{"compound": "In_Hf near the a-HfO2/a-In2O3 interface", "system": "layer: amorphous HfO2, distance from interface 1: 1.3 Å, bonded atoms: 6 O", "method": "HSE06", "remark": "one site in one model; one charge is only metastable; involves a charge at which the stack's own anions bond to each other; not converged with the cell's size; this method missed its lab check", "+1/0 trap level above the valence band edge of amorphous In2O3 [eV]": 2.07, "trap level (+1/0) below EC of a-In2O3 [eV]": -0.03, "+1/0 trap level above the valence band edge of amorphous HfO2 [eV]": 2.36, "trap level (+1/0) below EC of a-HfO2 [eV]": 3.20}